Calculated properties

formula; symmetry; theory; result
Ti5Ir6Cu; Immm; DFT-r2SCAN; "average partial charge on titanium by Bader partitioning 1.59 e; average partial charge on iridium by Bader partitioning -1.34 e; average partial charge on copper by Bader partitioning 0.09 e"
TaNiPd2; I4/mmm; DFT-r2SCAN; "electric field gradient Vzz at Ta -7.05 ×10²¹ V/m²; asymmetry parameter of the electric field gradient at Ta 0.00; unsigned quadrupole coupling constant (QCC) of Ta 541 MHz; position of the highest-frequency peak in the tantalum NQR spectrum 116 MHz; electric field gradient Vzz at Ni -7.20 ×10²¹ V/m²; asymmetry parameter of the electric field gradient at Ni 0.00"